Calculated properties

## Al(N(CH3)2)F2 adsorbed on Al/Ru-terminated RuAl(110)
detailed balance with unit sticking on r2SCAN+rVV10//rev-vdW-DF2 results
remark: the same calculation in rev-vdW-DF2 missed its lab check on binding energies; the slab's lower magnetic state isn't used
log10 of the rate constant for desorption in s⁻¹ at 200 °C: -8.8
log10 of the rate constant for desorption in s⁻¹ at 300 °C: -4.1
log10 of the rate constant for desorption in s⁻¹ at 400 °C: -0.9

## monoclinic hafnium(IV) oxide in P2₁/c, Sc_{Hf}-V_{O} associate, charge 0, spin 1/2, on the O site with 3 Hf at a mean 2.08 Å, about C1 symmetry, nucleus: O with 3 Hf at 2.04 to 2.16 Å, 3.73 Å from the atom with the most spin
HSE06 results
smallest-magnitude principal value of the ¹⁷O hyperfine tensor: -6.30 MHz
¹⁷O A-tensor eigenvalue of intermediate magnitude: -6.72 MHz
largest-magnitude principal value of the ¹⁷O hyperfine tensor: -10.7 MHz
core spin-polarisation contribution to A_iso(¹⁷O): 0.73 MHz

## gaseous InCl2(SMe), name: dichloro(methanethiolato)indium
binary-encounter-Bethe (BEB) theory on G0W0 levels//ωB97X-D3(BJ) results
remark: not checked against measurements
10 eV total electron ionisation (EI) cross-section: 0.0181 Å²
12 eV total electron ionisation (EI) cross-section: 0.574 Å²
15 eV total electron ionisation (EI) cross-section: 2.98 Å²
20 eV total electron ionisation (EI) cross-section: 7.18 Å²
30 eV total electron ionisation (EI) cross-section: 12.6 Å²
50 eV total electron ionisation (EI) cross-section: 16.9 Å²

## α-cristobalite SiO2(101) with 4.9 NH2 per nm², band of the rock of CH3 bonded to C (mixed with the rock of CH3 bonded to N; rock of CH2 bonded to C and N; the highest in wavenumber of 3 such; one mode per cell) at the reacting site after the step N-H* + Hf(NEtMe)4 → N-Hf(NEtMe)3* + HNEtMe, 1.6 nm² cell
r2SCAN+rVV10 results
remark: such values missed their lab check in r2SCAN+rVV10; one of several forms of this termination; the product may have lower forms
wave number (harmonic): 1224 cm-1

## reaction Rh(EtCp)(cod)* → Rh(cod)* + (EtCp)* on Rh(100), cod: 1,5-cyclooctadiene
rev-vdW-DF2 results
remark: this method missed its lab check; only an estimate, as no saddle converged
E_TS − E(gas-phase reactant): -1.59 eV

## freestanding (001)-oriented Hf₀.₅Zr₀.₅O₂ thin film 6 cation layers thick, cut from the ferroelectric orthorhombic Pca2_1 phase, polar axis c, Hf and Zr in alternate planes, 1×2 cell, with 2 × (OH⁻ added on the positive face and H⁺ added on the negative face), doped with 2 Ga for Hf and 1 O vacancy per 53 Å² cell, dopants in the outermost cation layer at the polarization's positive face
r2SCAN+rVV10 results
remark: this method missed its lab check; the doped film is only metastable with the dopants in the middle; includes a lasting rearrangement of the host with the dopants in the middle; includes a rearrangement of a face with the dopants in the middle
E(Ga at site) − E(Ga at mid-film), negative if favorable: -0.672 eV per Ga

## hexagonal molybdenum monophosphide in P6̄m2, platinum diffusion via vacancies, on Mo's site, paired with a vacancy of Mo
PBEsol on r2SCAN geometries results
remark: not checked against measurements; a structure wasn't relaxed in its final electronic state
solute–vacancy binding energy (positive = attractive): 0.24 eV

## H adatom on Ru(101̄1), 1.5 H atoms/nm², most stable site
rev-vdW-DF2 results
signed vertical distance of H above the clean slab's top atoms: 0.92 Å
nearest H–Ru separation: 1.90 Å
Bader net atomic charge Q(H): -0.23 e

## 4H-carborundum, Feᵢ center, 4H polytype, charge +2, atom: Fe with 6 Si at 2.11 to 2.62 Å and 6 C at 2.13 to 2.18 Å, part of the defect
r2SCAN ΔSCF results
remark: such values missed their lab check, which had only other elements
Fe 2p core-level shift with respect to the iron interstitial in the -2 charge state: 4.92 eV
initial-state term of ΔE_B(Fe 2p) (reference: interstitial Fe, defect charge -2): 4.33 eV
final-state contribution to the Fe 2p core-level shift relative to interstitial Fe in charge state -2: 0.59 eV

## pristine Al(111), Cl atom (bonded to W) of intact adsorbed WCl5, coverage 0.91 per nm²
PBEsol ΔSCF on r2SCAN+rVV10 geometries results
remark: its lab check passed, but had no case like this; may be in another magnetic state; a charge-transfer final state, so the main line may lie higher
Cl 2p3/2 binding energy (referenced to the Fermi level, calibrated to one measured line): 197.40 eV

## bare a-Al₂O₃, Cl atom (in ClH2Si; bonded to Si) of reacted SiH2Cl2 (split into ClH2Si (on O) and Cl (on Al)), coverage 0.90 per nm²
r2SCAN ΔSCF on r2SCAN+rVV10 geometries results
remark: not checked against measurements; one small patch, and a learned potential made the glass; other products may be lower
Cl 2p3/2 binding energy shift relative to Cl bonded to Si in gas-phase SiH₂Cl₂: -0.49 eV
Cl 2p3/2 BE shift, initial-state part (reference: Cl bonded to Si in gas-phase SiH₂Cl₂): 0.39 eV
final-state term of ΔBE(Cl 2p3/2) vs. gas-phase SiH₂Cl₂ (reference Cl bonded to Si): -0.88 eV

## amorphous In-Zn mixed oxide with a molar In-to-Zn ratio of 1:2, O atom (neighbours Zn at 1.94 Å (which has 4 O), Zn at 1.96 Å (3 O), In at 2.26 Å (5 O), In at 2.32 Å (6 O); 2.61 Å from the defect) at an O vacancy holding one H (charge +1; as H on metal; the missing O was bonded to 4 Zn; nearest metals Zn at 1.9 Å, Zn at 1.9 Å, Zn at 2.0 Å, Zn at 2.5 Å and Zn at 3.5 Å)
HSE06 ΔSCF on r2SCAN geometries results
remark: not checked against measurements; a learned potential made the glass; without the cell's charged background, about 0.2 eV higher per unit of positive charge
XPS chemical shift ΔE_b of the O 1s level relative to its mean in the defect-free film: 0.20 eV

## pristine (1̄11) facet of m-ZrO₂, surface Zr atom (bonded to 6 O, and to S of the adsorbate; 1.1 Å below the adsorbate-free surface's top heavy atom) beside intact adsorbed MeSH, coverage 0.75 per nm²
r2SCAN+rVV10 results
remark: at best metastable, as a reacted form is lower
length of the shortest zirconium–oxygen bond: 2.09 Å
length of the longest zirconium–oxygen bond: 2.29 Å
Zr–S(ads) bond length: 2.81 Å

## bare monoclinic WO3(001), ordered monolayer of the phosphonic acid C11H26NO3P (R-PO(OH)2 → RPO3H* + H*, R = 11-aminoundecyl, H* on a surface anion), 1.84 molecules per nm², 1 per cell
r2SCAN+rVV10 on rev-vdW-DF2 geometries results
remark: this kind of calculation missed its lab check; such changes were mostly too negative; protons moved, so the layer isn't quite the equation's product
WF shift vs. uncoated substrate (flat-band vacuum-level step): -1.13 eV

## w-Al₀.₆₇Sc₀.₃₃N(0001) capacitor (Pt(111) electrodes, shorted, V = 0), 8 cation planes thick, ordered alloy with zigzag chains of the rarer cation, fcc Pt strained to fit the film, abrupt single-domain model, with Ru in place of the metal of the electrode's first plane at its top interface, at the bottom electrode
PBEsol on r2SCAN+rVV10 geometries results
remark: the same calculation in r2SCAN+rVV10 missed its lab check; an electrode reconstructed; includes any change in the interface's bonding
electron barrier change ΔΦ_n upon polarization switching (away from the electrode minus toward it): -0.40 eV

## H at an O vacancy site in amorphous In La oxide with In and La in the atomic ratio 5:1, mean over sites
HSE06 + transition-state theory with r2SCAN prefactors results
remark: a learned potential made the glass; not checked against measurements; in r2SCAN it would probably ionise first at some sites
log10 k_hop(100 °C) in s⁻¹, minimum-E_a H migration between metal cations, defect charge +1: -17.3
log10 k_hop(250 °C) in s⁻¹, minimum-E_a H migration between metal cations, defect charge +1: -8.5
log10 k_hop(400 °C) in s⁻¹, minimum-E_a H migration between metal cations, defect charge +1: -3.6

## the aqueous oxidation of the Ge-Si bond of GeH(SiH3)(OH)-SiH3 (a cluster model of SiGe) by H2O2 with HCl, 3 further explicit waters, etchant at 1 mol/L, its parts already together, an alternative to the lowest path found, multistep oxidation
ωB97M-V/SMD//B3LYP-D4 results
remark: this method missed its lab check; ωB97M-V's barriers for Ge and SiGe are far above those from measured etch rates
free energy of activation ΔG_act (25 °C, max. rise from reactants or any prior minimum): 88.7 kJ mol⁻¹

## amorphous InGaZnO_x (In/Ga/Zn molar ratio 1/1/4), O atom (neighbours Ga at 1.87 Å (which has 4 O), Zn at 2.00 Å (4 O), Zn at 2.07 Å (4 O), Zn at 2.15 Å (4 O); 3.15 Å from the defect) at an O vacancy (charge +2; the missing O was bonded to 1 In, 1 Ga and 2 Zn; nearest metals Zn at 2.6 Å, In at 2.6 Å, Ga at 2.7 Å, Zn at 2.8 Å and Ga at 3.2 Å), 1 eV broadening, energy scale calibrated to ZnO's measured peak
LAK with a full core hole on r2SCAN geometries results
remark: such values missed their lab check; a learned potential made the glass
photon energy at which the O K-edge absorption cross section first reaches 0.25 Mb: 532.19 eV
O K-edge XAS centroid (528–548 eV): 538.30 eV
E_peak (O K-edge XAS, peak 1 of 3): 533.6 eV
O K-edge NEXAFS peak energy (2nd peak out of 3): 536.5 eV
O K-edge XANES peak position (peak 3 of 3): 544.3 eV

## hafnium zirconate in Pc, Al_{Hf}-F_{O} associate, polar orthorhombic phase, Hf and Zr in alternate (001) planes, charge +1, spin 1/2, on the O site with 2 Hf and 1 Zr at a mean 2.11 Å, about C1 symmetry, nucleus: Zr with 7 O at 2.02 to 2.43 Å, 2.43 Å from the atom with the most spin
r2SCAN on HSE06 geometries results
remark: a lower, rearranged state exists; the isotropic part is numerically unsure by about 3 MHz; the isotropic part lacks core polarization; in a test radical the isotropic part was over 25% off the all-electron value
isotropic hyperfine parameter a for zirconium-91: 7.49 MHz

## TiN(111)–orthorhombic Hf₀.₅Zr₀.₅O₂–TiN(111) sandwich structure with its oxygen content raised by 5.6 atoms/nm², Zr atom (bonded to 6 O at 2.05 to 2.26 Å and 1 F at 2.25 Å; bonded to the added F; 3.0 Å into the orthorhombic Hf0.5Zr0.5O2 from the electrode's outer plane that the polarization points away from) at interstitial F (2.1 Å into the orthorhombic Hf0.5Zr0.5O2 from the electrode's outer plane that the polarization points away from) in a stack
LAK ΔSCF on r2SCAN geometries results
remark: atoms' shifts narrowly missed their lab check; one small model of the interface; the oxide has a head-to-head domain wall; without the defect, a final state screened by an electron from the metal, up to 1 eV under the poorly screened one; a final state screened by an electron from the metal, up to 1 eV under the poorly screened one
Zr 3d CLS vs. the same atom with the defect absent: -0.02 eV

## beta-gallium sesquioxide in C2/m, C_{O}-Liᵢ associate, charge 0, spin 1/2, on the O site with 4 Ga at a mean 2.01 Å, about C1 symmetry, nucleus: Ga with 5 O at 1.95 to 2.17 Å and 1 C at 2.05 Å, 2.05 Å from the atom with the most spin
HSE06 results
remark: this charge is never the stable one; the isotropic part lacks core polarization
principal value of A(⁶⁹Ga) closest to zero: 62.6 MHz
intermediate-magnitude principal value of the ⁶⁹Ga hyperfine tensor: 64.0 MHz
⁶⁹Ga principal hyperfine coupling constant (largest in magnitude): 96.3 MHz

## tungsten(IV) sulfide, W primary knock-on atom (PKA), 2H polytype, bonded to 6 S, 150-atom cell at 0 K, at r2SCAN+rVV10's lattice, kicked about 3° off the line of one of its bonds, towards that neighbour, 3° from pointing at a bonded neighbour, 130° from the c axis, on a line that passes 0.1 Å from the S atom 2.4 Å ahead, one trajectory after a recoil of 27.1 eV
RPBE on r2SCAN geometries results
remark: not checked against measurements
E_stored (relaxed defect configuration): 14.40 eV

## zincblende boron nitride, Be_{B}-Be_{B} associate, in its lowest form at each charge
HSE06 results
remark: the spin is unsure; not checked against measurements
P_min (q = 0), lowest principal value of the elastic dipole tensor P_ij (P > 0 for expansion): 3.7 eV
second-largest principal component of the elastic dipole tensor for charge state 0 (positive if the defect expands the lattice): 18.2 eV
highest principal component of the elastic dipole tensor, P_max (charge state 0, positive for expansion of the host): 18.8 eV

## the gas-phase protolysis RuCl4 + HCOOH → Ru(HCOO)Cl3 + HCl
PW6B95-D3(BJ)//ωB97X-D3(BJ) results
remark: the same calculation in ωB97M-V missed its lab check on activation energies; a ground state's spin is unsure
enthalpic barrier at 298 K from infinitely separated reactants along the singlet reaction path: 45.7 kJ mol⁻¹

## zincblende SiGe in F4̄3m, Mnᵢ center, an ordered alloy, charge 0, spin 3/2, about C3v symmetry, nucleus: Ge with 4 Si at 2.40 to 2.48 Å and 1 Mn at 2.77 Å, 2.77 Å from the atom with the most spin, mean of 3 alike
DD-PBE0 on HSE06 geometries results
remark: the ground state is unsure
Voronoi spin population of the atom: 0.003 electrons

## amorphous ZrSiO4, one Ar atom, at one cell's bottleneck, in a ring of 2 Zr, 3 Si and 5 O atoms, centred 1.68 Å from the nearest atom of the undisturbed glass, closest contact Ar to O 2.59 Å
r2SCAN on r2SCAN+rVV10 geometries results
remark: not checked against measurements; a learned potential made the glass; bonds of the glass change
bottleneck energy of the easiest permeation path through the glass, relative to the permeant in vacuum: 2.86 eV
energy barrier for diffusion along the easiest path through the glass (highest point minus lowest-energy site): 2.31 eV

## initially bare NbN(100), after replacing 7.7 N per nm² by O, reaction N(surface) + 1/2 O2(g) → O(surface) + 1/2 N2(g), 0.78 nm² cell
r2SCAN+rVV10 results
remark: not checked against measurements; a rebuilt layer, which a real surface needn't reach
mean ΔE_rxn from zero up to this coverage: -1.96 eV

## cubic gallium monoarsenide, As_{Ga}-Te_{As} associate, in its lowest form at each charge
HSE06 results
P_min (q = 0), lowest principal value of the elastic dipole tensor P_ij (P > 0 for expansion): 8.0 eV
second-largest principal component of the elastic dipole tensor for charge state 0 (positive if the defect expands the lattice): 8.0 eV
highest principal component of the elastic dipole tensor, P_max (charge state 0, positive for expansion of the host): 8.6 eV

## periclase (magnesium monoxide), Li_{Mg}-V_{Mg} associate, charge -1, spin 1, about C2v symmetry, nucleus: Mg with 6 O at 2.03 to 2.15 Å, 2.1 Å from the atom with the most spin, mean of 2 alike
PBEsol on HSE06 geometries results
²⁵Mg nuclear quadrupole coupling constant: -1.48 MHz
Voronoi spin population of the atom: -0.003 electrons

## Si–Si bond breaking by HF attack on SiH(SiH₃)₂-SiH₃ in water (cluster model for Si), 4 further explicit waters, etchant at 1 mol/L, associative path
ωB97M-V/C-PCM//B3LYP-D4 results
remark: this method missed its lab check
free energy of activation ΔG_act (25 °C, max. rise from reactants or any prior minimum): 128.5 kJ mol⁻¹
log₁₀(k_TST/s⁻¹) per bond (25 °C, [etchant] = 1 M): -9.7

## S substituting for Ni at the coincidence interface of Si-terminated NiSi2(111) with O-terminated α-quartz SiO2(0001), one solute atom per 0.88 nm², matched at 7:4 surface cells, rotated by 19.1°, SiO2 strained by 2.4% and 2.4%
r2SCAN results
remark: not checked against measurements; an idealized interface, with no sites tried inside the SiO2; the partner has distorted; may depend strongly on the coverage; the conductor would break within itself first; the bare oxygen-rich face may have a lower form
surface segregation energy of a substitutional solute from bulk NiSi₂ onto the NiSi₂ fracture surface (< 0 when bound): -5.53 eV

## gaseous Ru(CO)(tBu-dad)⁻, doublet, anion of: carbonyl(1,4-di-tert-butyl-1,4-diazabutadiene)ruthenium
PBE0-D3(BJ)//ωB97X-D3(BJ) results
ΔE_elec (quartet − doublet): 0.09 eV